Compound  Space group  Case  Functional  Remark  Result
Zr4PtGa  P4/mcc, #124  -  OFR2  -  density of states within about 0.4 eV of the Fermi energy 1.222 states/eV per atom
Ta2W3  R-3m, #166  neutral W vacancy (next to 4 Ta and 4 W), simulation box of 35 atoms  GGA-PBEsol  -  density of states within about 0.4 eV of the Fermi energy 0.575 states/eV per atom
ordered Sn0.4Ge0.6  Cm, #8  Si substitutional on Sn (next to 3 Ge and 1 Sn), 1 of 12 replaced  LDA  -  density of states within about 0.4 eV of the Fermi energy 0.087 states/eV per atom
MnCo4In3  C2/m  -  GGA-PBEsol  -  density of states within about 0.4 eV of the Fermi energy 0.872 states/eV per atom; DOS spin polarization near E_F 0.77 %; maximum local spin moment 3.191 μB
HfCo2B2  I4/mmm, #139  F substitutional on B, 1 of 10 replaced  GAM  -  density of states within about 0.4 eV of the Fermi energy 0.644 states/eV per atom
TaNb14Ir  Cmmm, #65  neutral Nb vacancy (site 6 of 6), simulation box of 32 atoms  LDA  -  density of states within about 0.4 eV of the Fermi energy 1.157 states/eV per atom
Y3Ir2In4  P-6, #174  Au substitutional on Ir (next to 3 In and 6 Y), with 16.7% gold  HSE  -  density of states within about 0.4 eV of the Fermi energy 0.445 states/eV per atom
mitrofanovite Pt3Te4  R-3m, #166  -  r²SCAN  -  density of states within about 0.4 eV of the Fermi energy 0.311 states/eV per atom
V6MnCo  P4/mmm  neutral Mn-on-Co antisite, 32-atom cell  r²SCAN  -  density of states within about 0.4 eV of the Fermi energy 0.885 states/eV per atom
Sc2PdCuAl4  Amm2, #38  Nb substitutional on Sc (next to 10 Al and 3 Cu), 1 of 8 replaced  HSEsol  -  density of states within about 0.4 eV of the Fermi energy 0.275 states/eV per atom
Co6Ni3Cu  Amm2  -  HISS  doubtful: the cells may be in different spin or electronic states, so their differences needn't come from the stated change  density of states within about 0.4 eV of the Fermi energy 0.198 states/eV per atom; DOS spin polarization near E_F -1.03 %; maximum local spin moment 2.194 μB
AgZnGa  I4mm, #107  Cd substitutional on Zn, 1 of 9 replaced  SOGGA11  -  density of states within about 0.4 eV of the Fermi energy 0.247 states/eV per atom
Ca5Ag  C2/m, #12  neutral Ag vacancy, simulation box of 36 atoms  HISS  -  density of states within about 0.4 eV of the Fermi energy 0.804 states/eV per atom
CaAg2Zn2  I4/mmm, #139  neutral Zn vacancy, simulation box of 25 atoms  r²SCAN+D3(BJ)-ATM  -  density of states within about 0.4 eV of the Fermi energy 0.426 states/eV per atom
ZrNbCN  P3m1, #156  O substitutional on N, with 11.1% oxygen  rev-vdW-DF2  -  density of states within about 0.4 eV of the Fermi energy 0.261 states/eV per atom
SrRh2Zn2  Fmmm, #69  In substitutional on Zn (5-fold site), 1 of 12 replaced  GGA-PBEsol  -  density of states within about 0.4 eV of the Fermi energy 0.602 states/eV per atom
TaW3S4Se4  Cm, #8  -  HISS  -  density of states within about 0.4 eV of the Fermi energy 0.175 states/eV per atom
Al2B3As3Sb2  C2, #5  -  SCAN+rVV10  -  density of states within about 0.4 eV of the Fermi energy 0.080 states/eV per atom
BaAg4As2  P42/mnm, #136  -  vdW-DF2  -  density of states within about 0.4 eV of the Fermi energy 0.237 states/eV per atom
NbMo5  C2/m, #12  -  WC  -  density of states within about 0.4 eV of the Fermi energy 0.595 states/eV per atom
Na3Pt10Si5  R32, #155  Ag substitutional on Pt (site 1 of 3), 1 of 20 replaced  MN15-L  -  density of states within about 0.4 eV of the Fermi energy 0.285 states/eV per atom
BaPd2Au4  I4/mmm, #139  -  r²SCAN  doubtful: the k-mesh, or the interpolation on it, may be too coarse  density of states within about 0.4 eV of the Fermi energy 0.360 states/eV per atom
LaSc3Al8  P3m1, #156  -  r²SCAN  -  density of states within about 0.4 eV of the Fermi energy 0.538 states/eV per atom
CsCl-type MnPd  -  Fe substitutional on Mn, 1 of 16 replaced  HSE12s  -  density of states within about 0.4 eV of the Fermi energy 0.387 states/eV per atom; DOS spin polarization near E_F 7.53 %; maximum local spin moment 4.661 μB